Simulation summary

Q: What does DFT (r2SCAN) give for a Ga atom (bonded to 4 O; 3.70 Å from the defect) at interstitial H (charge -1; as H on metal; nearest metals Zn at 1.6 Å, Zn at 1.7 Å, In at 3.2 Å, In at 3.2 Å and Ga at 3.3 Å) in amorphous InGaZnO4 (a-InGaZnO4) (remark: such values missed their lab check; a learned potential made the glass; usually not the lowest form at this charge)?
A: The ⁷¹Ga quadrupole coupling constant (C_Q) is 23.0 MHz and the asymmetry parameter η of the electric field gradient tensor is 0.79.